First-principles data

According to DFT-r2SCAN, CaPd4As2 (space group Cmmm) has a closest Pd–As contact distance of 2.44 Å and a closest Ca–Pd contact distance of 3.20 Å.
At the DFT-r2SCAN level, NbMo7 (space group P4/mmm) shows an unscreened plasma energy of the conduction electrons of 6.89 eV, a lowest-energy plasmon of 11.20 eV, a Q_LSP (−ε′/ε″) at 633 nm of 0.04, a solar absorptance αs (opaque) of 33 %, a daylight transmittance of a 10 nm film of 14 % and a hyperbolic spectral bandwidth Δ(ħω) of 0.00 eV.
At the DFT-HSE06 level, Y4Ni3MnO12 (space group P-1) shows a calculated VBM–CBM gap of 1.47 eV.
At the DFT-r2SCAN level, LaZr2Zn (space group P4mm) shows an unscreened plasma energy of the conduction electrons of 3.64 eV, a minimum Drude plasma frequency over polarization directions of 2.95 eV, a lowest-energy plasmon of 12.75 eV, a Q_LSP (−ε′/ε″) at 633 nm of 0.45, a solar absorptance αs (opaque) of 35 % and a daylight transmittance of a 10 nm film of 23 %.
According to DFT-r2SCAN, Ca3Ir2B (space group C2/c) has a closest Ir–B contact distance of 1.95 Å and a closest Ca–B contact distance of 2.76 Å.
At the DFT-r2SCAN level, Hf3Pd2Zn3 (space group P-62m) shows an unscreened plasma energy of the conduction electrons of 4.02 eV, a minimum Drude plasma frequency over polarization directions of 3.07 eV, a lowest-energy plasmon of 14.71 eV, a Q_LSP (−ε′/ε″) at 633 nm of 0.32, a solar absorptance αs (opaque) of 39 % and a daylight transmittance of a 10 nm film of 24 %.
At the r2SCAN+U level, hematophanite (Pb4Fe3O8Cl) shows a mean Bader atomic volume of lead of 20.9 Å^3, a mean Bader atomic volume of iron of 8.1 Å^3, a mean Bader atomic volume of oxygen of 12.6 Å^3 and a mean Bader atomic volume of chlorine of 28.2 Å^3.
According to DFT-r2SCAN, Ti4C2AsTe (space group P-6m2) has an arsenic 4p occupation number per atom of 3.8, an occupied As 4p band center relative to the Fermi level of -3.11 eV, a tellurium 5s occupation number per atom of 1.7, an occupied Te 5s band center relative to the Fermi level of -12.65 eV, a tellurium 5p occupation number per atom of 4.4 and an occupied Te 5p band center relative to the Fermi level of -4.43 eV.
At the r2SCAN+rVV10 level, C16H12Cl2N4Zn (space group P-1) shows a heat of formation of -0.10 eV atom⁻¹.
According to DFT-r2SCAN, LaCeY2N4 (space group P2/m) has an electronic DOS at the Fermi energy of 0.40 per eV per atom.
At the DFT-r2SCAN level, La8O5N3 (space group R-3m) shows a real part of the relative permittivity at 633 nm of -2.7 and an optical dielectric constant (imaginary part, 633 nm) of 0.57.
At the DFT-r2SCAN level, BaPdCr2O8 (space group P-3) shows an oxygen 2p occupation number per atom of 4.8 and a mean energy of the filled oxygen 2p states measured from the valence band edge of -3.58 eV.
According to r2SCAN+rVV10, NBrCl (space group P-1) has a Bader partial charge averaged over N sites of -0.01 e, a Bader partial charge averaged over Br sites of 0.20 e and a Bader partial charge averaged over Cl sites of -0.18 e.
At the r2SCAN+rVV10 level, C20H24N2O6 (space group P-1) shows a heat of formation of -0.20 eV atom⁻¹.
At the DFT-HSE06 level, MnGa3 (space group Pnma) shows a calculated VBM–CBM gap of 0.00 eV.
According to DFT-r2SCAN, La2Ru2Al (space group Immm) has a heat of formation of -0.40 eV atom⁻¹.